AlInGa₂As₃Sb (space group Amm2), +4.5% (001) biaxial strain, out-of-plane dimension fixed by r²SCAN → energy difference ΔE with respect to the unstrained lattice 40.88 meV/atom, average in-plane normal stress (+ tensile, − compressive) 5.131 GPa